Computed values

AgTeO4 (space group C2/c) by r2SCAN shifted to the HSE06 gap => computed absorption onset energy minus bandgap 0.12 eV, E_onset (direct absorption, α = 10/μm) 1.95 eV, limiting efficiency of a 0.5-micrometre-thick solar cell based on the direct absorption spectrum 24.7 %
BaPdIn6 (space group P4/mmm) by r2SCAN => ρλ product along the least favorable axis 39.8 ×10⁻¹⁶ Ω m²
TlInNpBr₆ (space group P4₂nm, No. 102) by r2SCAN+U => enthalpy of formation -1.29 eV per atom
ScHf₂Cu₄Si₄ (space group Immm, No. 71) by r2SCAN => reflectivity for light of wavelength 450 nm 50 %, reflectivity for light of wavelength 550 nm 49 %, reflectivity for light of wavelength 633 nm 51 %, reflectivity for light of wavelength 650 nm 51 %